Within HSE06, In substituting for Si in Ge5Si (space group P21) (1 in 4) is found to have a calculated largest gap near E_F of 0.638 eV and a calculated electronic gap between occupied and empty levels of 0.000 eV.
Within PBEsol, a neutral potassium monovacancy (V_K) in trigonal ordered Rb0.5K0.5PbAs (space group #156) (calculated in a cell of 24 atoms) is found to have a calculated largest gap near E_F of 0.460 eV and a calculated electronic gap between occupied and empty levels of 0.000 eV.
Gallium at the germanium position (Ga_Ge) in trigonal SrAl2Ge2O8 (space group #147) (x_Ga = 12.5%) was studied in GW (G0W0 from r2SCAN) (remark: doubtful), where its calculated largest gap near E_F equals 3.456 eV.
Within HSE06, cubic Ca6ZrSe8 (space group #225) is found to have a calculated largest gap near E_F of 2.538 eV and a calculated electronic gap between occupied and empty levels of 2.538 eV.
Within mBJ, indium at the germanium position (In_Ge) in tetragonal Ge2SiN4 (space group #141) (1 in every 8 substituted) is found to have a calculated largest gap near E_F of 2.327 eV and a calculated electronic gap between occupied and empty levels of 0.000 eV.
Within HLE17, monoclinic CsNaHgTe2 (space group #12) is found to have a calculated largest gap near E_F of 2.070 eV and a calculated electronic gap between occupied and empty levels of 2.070 eV.
Within HSE06+D3(BJ), a neutral Ti-on-Sn antisite (site 2 of 2) in Ti2Sn3S10 (space group P-3m1) (45-atom cell) is found to have a calculated largest gap near E_F of 0.727 eV and a calculated electronic gap between occupied and empty levels of 0.727 eV.
Within PBEsol, niobium at the calcium position (Nb_Ca) in monoclinic CaAl2O4 (calcium monoaluminate) (space group #11) (1 in every 4 substituted) is found to have a calculated largest gap near E_F of 3.404 eV and a calculated electronic gap between occupied and empty levels of 0.079 eV.